compound & system & theory & remark & ΔG of the reactant complex vs. separated reactants (25 °C) [kJ mol⁻¹] & ΔG of TS1 for Si-O bond formation at 25 °C with respect to the separate reactants [kJ mol⁻¹] & ΔG of the first intermediate (adduct) vs. separated reactants at 25 °C [kJ mol⁻¹] & free energy of the Si–Si cleavage transition state TS2 at 25 °C relative to the reactants at infinite separation [kJ mol⁻¹] & ΔG(separated reactants → Int2) at 25 °C, with the bond cleaved and a new substituent on the central atom [kJ mol⁻¹] & G(TS3, H transfer) − G(isolated reactants) at 25 °C [kJ mol⁻¹] \\
\hline
the aqueous cleavage of the Si-Si bond of SiH2(SiH3)-SiH3 (a cluster model of silicon) by OH⁻ & 2 further explicit waters, etchant at 1 mol/L, associative path & PBE0-D3(BJ)/SMD//B3LYP-D4 & this method missed its lab check & 32.4 & 41.5 & 26.4 & 42.7 & 29.5 & 28.6 \\